## β-Si3N4(0001) with 6.0 NH2 and 6.0 NH per nm², surface N atom (bonded to H and Si, and to Si of the adsorbate; donating an H bond to N; level with the adsorbate-free surface's top heavy atom) beside the adsorbed product of the step N-H* + Si2Cl6 → N-Si(SiCl3)Cl2* + HCl (SiCl3 = trichlorosilyl), coverage 0.67 per nm²
r²SCAN+rVV10 results
remark: the product may have lower forms
nitrogen–hydrogen bond length: 1.04 Å
nitrogen–silicon bond length: 1.75 Å
N–Si(ads) bond length: 1.67 Å
H···N distance of the donated hydrogen bond: 1.82 Å